First-principles data

Compound & Symmetry & Case & Functional & Remark & Result \\
\hline
Ti5Nb3C8 & R3m & - & MACE-MPA-0 (machine-learned potential) & - & elastic constant C44 217.9 GPa; Poisson's ratio (Hill average) 0.225 \\
AgCu & P4/nmm & (100) surface, 8.5 Å film & r2SCAN & - & density of states within about 0.2 eV of the Fermi level 0.295 states/eV per atom \\
InSiTe3 & P-31m & isolated sheet, 3-layer & r2SCAN+D3(BJ) & - & ionization energy 5.38 eV \\
GaAlNiY & Cmc21 & - & vdW-DF3-opt2 & - & volume 17.2 Å³/atom \\
Ni4CaBaGe2 & P-6m2 & Pt_Ni (6-fold site), on 1 of 16 sublattice sites & PBEsol & - & density of states within about 0.4 eV of the Fermi level 0.621 states/eV per atom \\
KNa2Au3P2 & R-3m & - & OFR2 & - & formation energy -0.45 eV/atom \\
Zn3Be3Si5GeAs12 & P1 & - & r2SCAN & - & volume 20.4 Å³/atom \\
WOBr2I2 & C2/m & S_Br, dopant: S, 16.7% & optPBE-vdW & - & density of states within about 0.4 eV of the Fermi level 0.477 states/eV per atom \\
Y2Mg6Ca & P6/mmm & (10-10) surface plane, film thickness 15.6 Å & r2SCAN & - & work function 3.78 eV \\
Cu2Pd6B & Fm-3m & Li_Pd, on 1 of 24 sublattice sites & HISS & doubtful & density of states within about 0.4 eV of the Fermi level 0.238 states/eV per atom \\
SnBa4Si3Ge4 & P1 & - & r2SCAN & - & formation energy -0.52 eV/atom \\
RbK3In4Sb4H4 & R3m & - & r2SCAN & doubtful & hole mass (harmonic mean over directions) 0.213 m_e \\